Calculated properties

Crystal, Symmetry, System, Functional, Result
MnVP2, Pmn21, -, PBEsol, lattice constant a 3.072 Å; lattice constant b 5.277 Å; lattice constant c 5.930 Å; density 5.798 g/cm³; mean distance to the nearest neighbour 2.300 Å; shortest distance between two atoms 2.293 Å
rhombohedral ZnSiO3 (zinc metasilicate), R32, "Cd substituting for Zn, sublattice concentration 1/8", PBEsol, lattice constant a 4.959 Å; lattice constant c 12.81 Å; mean distance from the doped site to its 3 nearest neighbours 2.098 Å; change in volume per atom 2.019 %
zinc-blende tin carbide, -, "B substituting for C, sublattice concentration 1/16", PBEsol, lattice constant a 5.046 Å; mean distance from the doped site to its 4 nearest neighbours 2.204 Å; change in volume per atom 0.883 %
monoclinic ordered K0.8Na0.2Cl, C2/m, -, PBE, lattice constant a 14.61 Å; lattice constant b 4.391 Å; lattice constant c 10.80 Å; density 1.964 g/cm³; mean distance to the nearest neighbour 3.051 Å; β of the conventional cell 119.5 °
orthorhombic Cu2S (copper(I) sulfide), Cmcm, "P substituting for S, sublattice concentration 1/8", r²SCAN, lattice constant a 3.869 Å; lattice constant b 6.962 Å; lattice constant c 7.212 Å; mean distance from the doped site to its 5 nearest neighbours 2.219 Å; change in volume per atom -0.141 %
TaMoCN, P-6m2, -, PBEsol, lattice constant a 3.614 Å; lattice constant c 4.282 Å
trigonal ZnSiP2 (zinc silicon phosphide), P3m1, "Cu substituting for Zn, doped with 25% copper", PBEsol, lattice constant a 3.695 Å; lattice constant c 6.245 Å; mean distance from the doped site to its 4 nearest neighbours 2.216 Å; change in volume per atom -2.134 %
trigonal TaMoSe2Te2, P3m1, "I substituting for Te (next to 3 Ta), sublattice concentration 1/8", r2SCAN+D3(BJ), lattice constant a 3.492 Å; lattice constant c 13.55 Å; change in volume per atom 0.167 %
trigonal Al3As2Sb, P3m1, -, PBE, lattice constant a 4.159 Å; lattice constant c 20.58 Å
hexagonal TaAs (tantalum arsenide), P-6m2, -, PBEsol, lattice constant a 3.375 Å; lattice constant c 3.460 Å; density 12.45 g/cm³; mean distance to the nearest neighbour 2.605 Å; shortest distance between two atoms 2.605 Å
hexagonal WCrSe4, P-6m2, -, rev-vdW-DF2, lattice constant a 3.254 Å; lattice constant c 12.91 Å
tetragonal AlPS2Se2, P-4, -, PBE+D3(BJ), lattice constant a 5.860 Å; lattice constant c 8.690 Å